DFT results

LAK on r²SCAN geometries gives an O atom (bonded to 2 Ga and 2 Zn; 3.71 Å from the defect) at interstitial H (charge -1; as a hydroxyl; nearest metals Ga at 2.4 Å, In at 2.5 Å, In at 2.6 Å, In at 2.8 Å and Ga at 3.0 Å) in low-density amorphous InGaZnO$_{4}$ (4.75 g/cm³) (remark: such values missed their lab check; a learned potential made the glass; it may ionize in a larger cell; metals trap two of the electrons, and in HSE06 such forms are almost never as stable as charge +1) a ¹⁷O quadrupole coupling constant (C_Q) of -2.81 MHz.